Task: estimate the DFT-PBEsol result for Y$_{3}$Ni$_{2}$RhSb$_{3}$ (Imm2).
Answer: compression modulus 104 GPa

Q: What does DFT (r2SCAN) give for Hf4Ti2TlPbB10 (P3m1)?
A: The compression modulus is 163 GPa.

Task: estimate the r²SCAN+rVV10 result for CsY$_{3}$Te$_{4}$ (R$\bar{3}$m).
Answer: compression modulus 44 GPa

Q: What does DFT (r2SCAN) give for ZnBe2S3 (Cmc21)?
A: The compression modulus is 90 GPa.